* rutile SnO2 [P42/mnm], Fe on Sn's site, charge -1, spin 5/2, about D2h symmetry, nucleus: Sn with 6 O at 2.04 to 2.09 Å, 3.16 Å from the atom with the most spin, mean of 2 alike: HSE06 net spin on the atom (in its Voronoi cell) 0.004 electrons, net s spin on the atom (in its PAW sphere) 0.001 electrons, net p spin on the atom (in its PAW sphere) 0.002 electrons, net d spin on the atom (in its PAW sphere) 0.001 electrons, net f spin on the atom (in its PAW sphere) 0.001 electrons